Simulation summary

* B4CrFe [#187], iron-site manganese (Mn_Fe), substitution level 1/4: DFT (PBEsol) ΔE_sub -0.22 eV
* Mo2Zr Laves phase, zirconium-site tungsten (W_Zr), substitution level 1/8: DFT (PBE) ΔE_sub 1.62 eV
* Li2PbGeS4 [I-42m], Al substituting for Ge, 1 in 4: DFT (PBEsol) ΔE_sub -0.46 eV
* Ge3As4 [I-43d], Al substituting for Ge, 1 in 12: DFT (PBE) ΔE_sub -0.41 eV
* rhombohedral Sb [R-3m], Si substituting for Sb, 1 in 32: PET-MAD-S 1.6 (machine-learned potential) ΔE_sub 0.80 eV
* AcN [P63mc], Ge substituting for N, 1 in 24: DFT (PBEsol) ΔE_sub 2.64 eV
* MgCdZn2S4 [R3m], Al substituting for Zn (site 2 of 2), 1 in 8: SevenNet-0 (machine-learned potential) ΔE_sub -0.71 eV
* Ta2W [P4/mmm], Hf substituting for Ta (next to 8 Ta), 1 in 16: DFT (PBE) ΔE_sub 0.40 eV
* MnP-type PtSi, platinum-site zinc (Zn_Pt), substitution level 1/16: DFT (PBEsol) (remark: doubtful: it includes the strain energy of another functional's geometry) ΔE_sub 2.10 eV
* GeSb2Te4 [#160], tellurium-site bismuth (Bi_Te) (next to 3 Sb), substitution level 1/16: DFT (LDA) ΔE_sub 0.15 eV
* GaInO4Zn [#160], zinc-site lithium (Li_Zn), substitution level 1/4: DFT (PBEsol) ΔE_sub 0.93 eV
* NbS4W [#187], sulfur-site phosphorus (P_S) (next to 3 W), substitution level 1/16: MACE-MPA-0 (machine-learned potential) (remark: doubtful: it includes the strain energy of another functional's geometry) ΔE_sub 1.28 eV